DFT results

formula & space group & system & theory & result \\
\hline
rhombohedral Sc₃S₂ & R-3m & biaxially strained by -1.5% in the (10-10) plane & r²SCAN & volume per atom 19.3 Å³/atom \\
rhombohedral WAl₅ & R32 & biaxially strained by -2% in the (10-10) plane & GGA-PBEsol & volume per atom 14.8 Å³/atom \\
monoclinic CdLaCuAsP & Cm & keeping the MgLaCuAsP lattice & HSE & calculated band gap E_g 0.64 eV \\
MnGe3Te4 & R-3m & - & N12 & volume per atom 24.5 Å³/atom \\
Ca3HfMoO7 & I4mm & - & r²SCAN & density of states within about 0.4 eV of the Fermi energy 0.243 states/eV per atom \\
rhombohedral K₂LiMoO₃F₃ & R3 & - & PET-OMat-S (machine-learned potential) & volume per atom 15.9 Å³/atom \\
trigonal Na₂IrF₆ & P-31m & at 2.5 gigapascals & r2SCAN+rVV10 & maximum site-projected spin moment 0.601 Bohr magnetons \\
Mg2CdHgTe4 & I-4 & -3% biaxial strain in the (001) plane & PET-OMat-S (machine-learned potential) & volume per atom 34.6 Å³/atom \\